Zr3Nb2Ge3 [P4bm] was studied in r2SCAN, where its ρ equals 7.56 g/cm³, its energy relative to the most stable decomposition products equals 75 meV/atom, its energy of cohesion equals 5.94 eV atom⁻¹ and its electronic DOS g(E$_{F}$) equals 0.62 per eV per atom.
Within r2SCAN, LaMgTiN$_{3}$ [Imm2, orthorhombic] is found to have a volume per atom of 12.8 Å3/atom.